Simulation summary

crystal  symmetry  case  functional  surface energy [J/m²]
(2 1 1) Zr2TiSi surface  P42/n  -  DFT (r2SCAN)  1.9
(0001) Ni4Zn2AlGe surface  R-3m  no spin  DFT (r2SCAN)  1.6
CsPt3Ga4  R-3m  (0001) surface, another cut  r2SCAN+rVV10  0.6
(1 0 0) MgCd2BeS4 surface  Pmn21  -  DFT (r2SCAN)  0.5